DFT results

antifluorite sodium selenide | HSE06@PBE | calculated VBM–CBM gap 2.85 eV
Ti4MgO8 [R-3m, No. 166], biaxially strained by -1.6% in the (0001) plane | DFT (r2SCAN) | calculated VBM–CBM gap 0.00 eV
gallium(II) selenide, two-dimensional crystal, at the lattice parameters of GaTe | PBE+D3 | calculated VBM–CBM gap 0.96 eV
Ga3InTe2Se2 [P3m1, No. 156], biaxially strained by -2.4% in the (0001) plane | HSE06@PBE | calculated VBM–CBM gap 1.18 eV
BaCO3 [R3m] | HSE06@PBE | calculated VBM–CBM gap 6.46 eV
AuAgS [Cmcm, No. 63] | hybrid DFT (HSE06) | calculated VBM–CBM gap 0.83 eV
NbTaLi2O6 [C2, No. 5], biaxially strained by -1.5% in the (001) plane | HSE06@PBE | calculated VBM–CBM gap 5.69 eV
VF2Cl [P4/mmm, No. 123], (110) plane strained biaxially by +1.5%, remaining dimensions unchanged | DFT (PBE) | calculated VBM–CBM gap 0.00 eV
anatase (titania), biaxially strained by +1.5% in the (001) plane | DFT (PBEsol) | calculated VBM–CBM gap 1.94 eV [observed: unstrained TiO2 (anatase, I41/amd): band gap 3.2 eV]
Sb2OSe2 [P4/nmm, No. 129], uniaxial strain ε = -3% along [100] | optB88-vdW | calculated VBM–CBM gap 0.00 eV
Mg4GeSiO8 [I-4] | DFT (PBEsol) | calculated VBM–CBM gap 3.76 eV
Si3Ge3P8 [Pm] | hybrid DFT (HSE06) | calculated VBM–CBM gap 0.00 eV
PdRu3GeSi3 [Pm] | DFT (PBEsol) | calculated VBM–CBM gap 0.00 eV
magnesia [F-43m, No. 216] | revPBE | calculated VBM–CBM gap 3.71 eV [observed: MgO (Fm-3m): band gap 7.8 eV (direct)]
tantalum diselenide, two-dimensional crystal, at the lattice parameters of MoSe2 | DFT (PBE) | calculated VBM–CBM gap 0.00 eV
HfTi2BaO6 [P4/mmm, No. 123], 8 GPa | DFT (r2SCAN) | calculated VBM–CBM gap 0.00 eV